Calculated properties

Crystal; Symmetry; Case; Method; Remark; E_form [eV/atom]; experiment
TaSiC2; P3m1; -; AM05; doubtful: it includes the strain energy of another functional's geometry; 0.1; -
orthorhombic Hg2SeTe; Pmmm; -; GGA-PBE; -; -0.1; -
trigonal Pb2SeTe; P3m1; -; vdW-DF-C09; -; -0.3; -
tetragonal Ba2TiSnO6; P4/mmm; -; GGA-PBE; -; -2.6; -
tetragonal Fe3Rh2Co3Ga2; P4mm; -; RPBE; doubtful: it includes the strain energy of another functional's geometry; -0.2; -
trigonal BeZn3O4; P3m1; -; MACE-MPA-0+D3(BJ) (machine-learned potential); -; -1.8; -
Sn2S3Se; P2/m; -; PBE+D3(BJ); -; -0.5; -
trigonal CaZn2Sb2; P-3m1; -; TPSS; doubtful: it includes the strain energy of another functional's geometry; -0.4; -
tetragonal Sr2PtWO6; I4/m; -; GGA-PBE; -; -2.1; -
tetragonal PbCaRu2O6; I-42m; -; MACE-MPA-0 (machine-learned potential); -; -1.5; -
tetragonal YAlO3; I4/mcm; -; PBEsol+D3(BJ)-ATM; -; -3.5; YAlO3 (perovskite, Pnma): formation enthalpy = -1813.4 kJ/mol (298 K)
monoclinic ZrW2VSi4; Pm; -; GGA-PBEsol; -; -0.4; -
Mo3C2; P63/mmc; -; r2SCAN meta-GGA; -; 0.1; Mo3C2 (phase not stated): formation enthalpy = -64 kJ/mol
trigonal Ti2Ni2Cu2Al9; P3m1; -; GGA-PBEsol; -; -0.3; -
GeO2; I4/m; -; MACE-MPA-0 (machine-learned potential); doubtful: it includes the strain energy of another functional's geometry; -1.8; GeO2 (phase not stated): formation enthalpy = -128.6 kcal/mol (298 K)
TaMoS4; -; two-dimensional structure; GGA-PBE; -; -1.0; -